| formula | symmetry | case | functional | result |
|---|---|---|---|---|
| Ag | Fm-3m | - | PBEsol | density of states within about 0.2 eV of the Fermi level 0.263 states/eV per atom; mean Fermi velocity 14.16 10⁵ m/s |
| IrCoAl4 | Cmmm, no. 65 | - | r2SCAN | density of states within about 0.2 eV of the Fermi level 0.353 states/eV per atom |
| RuNi | R-3m, no. 166 | - | rVV10 | density of states within about 0.2 eV of the Fermi level 1.284 states/eV per atom; mean Fermi velocity 3.771 10⁵ m/s |
| LiHgB2Si2 | P-3m1 | at 3 GPa | revPBE | density of states within about 0.2 eV of the Fermi level 0.242 states/eV per atom |